DFT results

PBE0 gives Ge4Sn4Se3STe4 [Pm, No. 6] (remark: doubtful: it includes the strain energy of another functional's geometry) an alloy formation enthalpy from the R3m parent compounds GeSnSTe and GeSnSeTe of -0.470 meV atom⁻¹.